DFT results

crystal  system  functional  nearest surface Mo distance from adsorbate C [Å]  nearest surface Mo distance from adsorbate H [Å]  longest C–C bond in the adsorbed species [Å]
chd adsorbed on Mo(110) precovered with 2.3 (EtCp) per nm²  1.75 nm² cell, chd: 1,3-cyclohexadiene  rev-vdW-DF2  2.21  2.05  1.53